Calculated properties

Q: What does r²SCAN give for Be2Sn2P2BiSb (P1)?
A: The energy of mixing from BeSnPBi and BeSnPSb in the Cc structure is 1.179 meV/atom.